DFT results

At the r2SCAN+rVV10 level, a (111)-oriented surface of CsFeSe2 in C2/c, No. 15 shows an E_surf of 0.37 J/m^2.
At the r2SCAN level, Zr5Co5Bi3 in R3m, No. 160 shows a net magnetic moment μ of 0.15 μ_B/atom.
At the r2SCAN level, K3Ta2TcO8F in Cmmm, No. 65 shows a net magnetic moment μ of 0.00 μ_B/atom.
At the r2SCAN level, spinel MgAl2Se4 shows a mass fraction released as Se in the first step of 60.1 %.
At the r2SCAN+rVV10 level, Y2MgSe4 in C2/m, No. 12 shows a net magnetic moment μ of 0.00 μ_B/atom.
According to r2SCAN, Sr3Ca2HgO6 in C2/m, No. 12 (no spin) has a mean atomic volume of 15.5 Å3/atom.
At the r2SCAN+U level, K13Fe17O32 in I-4 shows a shear modulus μ of 23 GPa and a tensile modulus of 61 GPa.
Experiment gives SmFe10Si2 (ThMn12 type, I4/mmm) a saturation moment per atom of 1.18 μB (293 K). According to r2SCAN, SmFe10Si2 in Immm (remark: 4f moments left out) has a largest local moment of 2.86 Bohr magnetons, a spontaneous magnetization of 1.67 T, a magnitude of the spin polarization at the Fermi level of 37 % and a FM stabilisation energy against the most favourable competing order of 177 meV per magnetic atom.